DFT results

Compound	Case	Method	Remark	Result
cluster of 3 Ir atoms on the bare monoclinic WO3(001) surface	most favorable stacked or standing-up configuration	r²SCAN+rVV10	-	minimum intra-cluster Ir-Ir bond length 2.30 Å; shortest distance to a surface O atom 1.98 Å; sum of the Bader charges of the cluster atoms 1.35 e; cluster net spin magnetic moment from Hirshfeld analysis 1.0 μ_B; adhesion energy from a single-point free-cluster reference at the supported geometry (positive if bound) 5.09 eV
Ir_3 on Si(100)-(2×1) fully terminated by Cl at one Cl per dimer atom	energetically lowest form found, including reactive binding to the surface	r²SCAN+rVV10	may include a change of the surface itself; an atom lies within the surface; the lowest form lies wholly beneath the top layer; it reacts with the surface, and a lower structure may well be missing	minimum intra-cluster Ir-Ir bond length 2.94 Å; cluster net spin magnetic moment from Hirshfeld analysis 0.4 μ_B; adhesion energy from a single-point free-cluster reference at the supported geometry (positive if bound) 16.62 eV